DFT results

Ruddlesden–Popper Sr₃Co₂O₅Cl₂ was studied in r²SCAN linear response, where its magnon bandwidth from linear-response theory equals 206 meV, its paramagnetic Curie temperature θp from linear-response theory equals -1443 K, its spin-wave velocity (linear response) equals 71.9 km s⁻¹ and its linear-response MFA antiferromagnetic transition temperature T_N equals 1308 K.

Within r²SCAN, SrFe₂O₆ (#162) is found to have a mean atomic volume of 12.3 Å^3/atom.

Within r²SCAN+rVV10, Mg₂CrAsSe (#129) is found to have a maximum magnetic moment on an individual atom of 3.32 μB, a volume magnetization μ0M of 0.00 T and a ferromagnetic stabilization energy relative to the lowest competing magnetic order of -444 meV per magnetic atom.

Within r²SCAN, Ni₄Zn (#87) is found to have a magnetization M of 0.43 μB/atom.